Calculated properties

- hydroxylated α-cristobalite SiO2(101) (single silanols, 4.9 OH/nm²), band of the antisymmetric deformation of CH3 bonded to Si (6 modes per cell) at the reacting site before the step O-SiMe3* + MoO2Cl2 → O-MoO2Cl* + SiMe3Cl (earlier: SiMe3(NMe2) binds at O-H and loses NMe2 as HNMe2), 1.6 nm² cell: GGA-PBEsol (remark: not checked against measurements; rough, from few k-points) infrared band strength per cell, summed over the two in-plane axes 6.3 km/mol